DFT results

Within transition-state theory on optB88-vdW//r2SCAN+rVV10, H2O adsorbed on a full inhibitor layer of bis(dimethylamino)dimethylsilane (bound by SiMe2(NMe2)2 + H* → SiC4H12N* + C2H7N; 1.8 per nm²) on amorphous Al2O3 surface with an OH density of 7.2 nm⁻² (supercell area of 1.11 nm²) (remark: r2SCAN+rVV10 missed its lab check on layers' densities and losses; one patch of a glass that a learned potential made; the slab has a lower form) is found to have an Arrhenius parameter Ea of molecular desorption at 250 °C of 0.66 eV, a log10(k_des/s⁻¹) for molecular desorption at 150 °C of 9.0, a log10(k_des/s⁻¹) for molecular desorption at 250 °C of 10.6, a log10(k_des/s⁻¹) for molecular desorption at 350 °C of 11.6 and a log10(k_des/s⁻¹) for molecular desorption at 450 °C of 12.3.

Within r2SCAN+rVV10, h-BN-like AlN with 16.7% Dy substitution on the cation sublattice, layers constrained to be planar (stress-free, Al40Dy8N48 SQS supercell, one configuration) is found to have an average effective coordination number of Al of 4.2, a d_mean(Al), bond length of 1.955 Å, an average effective coordination number of Dy of 4.8, a d_mean(Dy), bond length of 2.223 Å, an average effective coordination number of N of 4.0 and a d_mean(N), bond length of 1.976 Å.

Within transition-state theory on optB88-vdW//r2SCAN+rVV10, the reaction [CHO2]* + MoO2Cl2 → Cl* + [CHO2]MoO2Cl* at a full inhibitor layer of HCOOH (bound by HCOOH → CHO2* + ½ H2; 5.6 per nm²), less one molecule per cell, on clean TiN(100) surface (1.78 nm² supercell, gas pressure 10 Pa) (remark: not checked against measurements; the product can fall back, so it assumes a further step that takes 1 s; with estimated vibrations) is found to have a log10 of the net rate per site in s⁻¹ at 250 °C, ignoring competing reactions of -5.7, a log10 of the net rate per site in s⁻¹ at 400 °C, ignoring competing reactions of -5.3 and a log10 of the net rate per site in s⁻¹ at 550 °C, ignoring competing reactions of -6.9.

the reaction TiBr4* + SiH3* → TiBr3* + SiH3Br* on Si-terminated C49-TiSi2(021) (axes a < c < b) was studied in rev-vdW-DF2 (remark: the barrier may be too low, as DFT didn't follow the whole path; DFT didn't follow the whole path), where its d(Ti–Br) at the transition state for the bond being cleaved equals 4.71 Å, its length of the forming Br-Si bond in the transition state equals 2.51 Å, its ν‡ (magnitude of the imaginary frequency, fixed slab) equals 32 cm-1, its net adsorbate charge at the transition state from Bader analysis equals -0.58 e and its E_ZPE(TS) − E_ZPE(IS) equals -0.06 eV.

Within transition-state theory on rev-vdW-DF2//r2SCAN+rVV10 (no better than guessing on published processes), the initial uptake of RuO4 with no inhibitor on bare Ru(0001) versus dried amorphous SiO2, with strained, exposed Si and 1.4 free OH per nm² (precursor at 10 Pa) (remark: this method missed its lab check on sticking probabilities; first steps on ideal surfaces, not a film's selectivity; one patch of a glass that a learned potential made; the limits are for a further step that takes 1 s or no time; the slab has a lower form; this approach missed its lab check on selectivity; uptake on Ru(0001) may be too high; uptake on dried SiO2 may be too high) is found to have a lower limit of log10 of the uptake rate on Ru(0001) over that on dried SiO2 (150 °C) of 0.0, a lower limit of log10 of the uptake rate on Ru(0001) over that on dried SiO2 (250 °C) of 0.0, a lower limit of log10 of the uptake rate on Ru(0001) over that on dried SiO2 (350 °C) of 0.0, a upper limit of log10 of the uptake rate on Ru(0001) over that on dried SiO2 (150 °C) of 9.6, a upper limit of log10 of the uptake rate on Ru(0001) over that on dried SiO2 (250 °C) of 11.0 and a upper limit of log10 of the uptake rate on Ru(0001) over that on dried SiO2 (350 °C) of 12.0.

Within GGA-PBEsol, the polar Pca2₁ phase of Hf0.5Zr0.5O2 with 3.12 cat.% Mg and compensating vacancies on 1.56% of O sites ((001) film, -3% epitaxial strain, one Zr16Hf15MgO63 SQS supercell) (remark: not checked against measurements) is found to have an εr^S (static, mean) of 22.5, an ε⊥ (static, normal to the film plane, fixed strain) of 25.3, a mean electronic dielectric constant of 5.28, an ε11^S (static, a = long axis) of 19.2, a static dielectric constant along b at fixed strain of 22.9 and an ε33^S (static, polar axis c) of 25.3.

Within harmonic transition-state theory on r2SCAN+rVV10//rev-vdW-DF2, cyclo[C(CH2CH3)(SiCl)CHCHCHCH]* → cyclo[C(CH2CH3)(Si)CHCHCHCH]* + Cl* on Si-terminated IrSi(011) (b < a < c) (remark: the same calculation in rev-vdW-DF2 missed its lab check on barriers; the saddle has no imaginary mode on a rigid slab) is found to have a decadic logarithm of the forward rate coefficient in s⁻¹ at 200 °C of 9.0, a decadic logarithm of the forward rate coefficient in s⁻¹ at 300 °C of 9.7, a decadic logarithm of the forward rate coefficient in s⁻¹ at 400 °C of 10.1 and a lg(k_rev/s⁻¹) at 300 °C, site-normalised, unit coverages of 10.4.

Within DD-RSH-CAM, a P_Cu center in cuprite (Cu2O) (remark: this charge state isn't settled) is found to have a P–O nearest-neighbour bond length for charge +1 of 1.59 Å, a displacement of P from the lattice site in charge state +1 of 0.78 Å, a P–O nearest-neighbour bond length for charge -1 of 1.56 Å, a displacement of P from the lattice site in charge state -1 of 0.90 Å, a P–O nearest-neighbour bond length for charge -2 of 1.57 Å and a displacement of P from the lattice site in charge state -2 of 0.99 Å.

an isolated Mo adatom on Cu(100) with 25% Co in the top layer was studied in r2SCAN+rVV10 (remark: this method missed its lab check on metal adatoms; functionals disagree on its spin; the added element's arrangement is assumed), where its atomic adsorption energy with respect to the isolated atom (negative means binding) equals -2.846 eV.

A vacancy of O next to a vacancy of Ti in anatase TiO2 (I41/amd) (charge -1, spin 1/2, about Cs symmetry, nucleus: Ti with 6 O at 1.80 to 2.18 Å, 1.98 Å from the atom with the most spin, mean of 2 alike) was studied in HSE06 (remark: this charge is never the stable one), where its isotropic hyperfine parameter a for ⁴⁷Ti equals 4.49 MHz, its A_dip(⁴⁷Ti) (A∥ = A_iso + 2A_dip) equals -0.16 MHz, its CQ(⁴⁷Ti) equals -15.2 MHz, its asymmetry parameter η equals 0.86, its Voronoi spin population of the atom equals -0.026 electrons and its integrated s spin density inside the atomic PAW sphere equals -0.002 electrons.

The reaction O-H* + Mo(C6H6)2 → O-Mo(C6H6)(C6H6·H)* on hydroxylated monoclinic ZrO2 (-111) surface with a bridging OH density of 4.5 nm⁻² (1.33 nm² supercell, gas pressure 10 Pa) was studied in transition-state theory on r2SCAN+rVV10 (remark: this method missed its lab check on sticking probabilities; a lower path may exist; from a constrained structure, not a true saddle; with estimated vibrations), where its log10 of the prefactor of the reaction from the adsorbed state in s⁻¹ at 250 °C equals 12.2 and its log k (base 10, k in s⁻¹) for the surface reaction from the adsorbed state at 250 °C equals -15.4.

AuCu3-type YTl3 (Pm-3m) (r2SCAN structure) was studied in r2SCAN + SOC, where its average Fermi velocity equals 8.07 ×10⁵ m/s.

Within r2SCAN-D4//ωB97X-D3(BJ), the ligand-exchange pathway from SiH2I2 + SiH3N(CH3)2 to SiHI2N(CH3)2 + SiH4 in the gas phase (remark: not checked against measurements; part of the path wasn't followed, so the barrier may be higher) is found to have a Δ‡H at 298 K (singlet PES, referenced to separated reactants) of 65.7 kJ/mol.

Within CCSD(T) with measured sublimation enthalpies, the reaction Ru(Me-amd)2(CO)2(g) + 2 N2H4(g) → Ru(s) + 8 HCN(g) + 2 CO(g) + 9 H2(g) (Me-amd: N,N'-dimethylacetamidinate) is found to have an enthalpy change of the reaction at 298 K of 9.28 eV.

Within HSE06, a Pb_Zn center in zincite (ZnO) is found to have a zero-phonon line for electron capture in charge state +2 of 1.47 eV, a Franck–Condon shift for electron capture at charge +2 of 0.75 eV, an avg. phonon energy (e⁻ capture at q = +2) of 61 meV, a lower-bound estimate of the Huang–Rhys parameter S for electron trapping in charge state +2 of 12.4, a classical energy barrier to non-radiative electron capture by the defect in charge state +2 of 0.17 eV and a luminescence peak if a centre of charge +2 captures an electron radiatively of 0.71 eV.

the gas-phase dissociation SiMe2(nBu) → SiMe2 + nBu was studied in B2GP-PLYP-D3(BJ)//ωB97X-D3(BJ) (remark: not checked against measurements), where its BDE at 0 K equals 2.56 eV.